DFT results

| formula | symmetry | case | theory | cell volume per atom [A^3/atom] |
|---|---|---|---|---|
| Y6C3Se2S | C2/m, monoclinic | at p = 3 GPa | HSE06 hybrid DFT | 19 |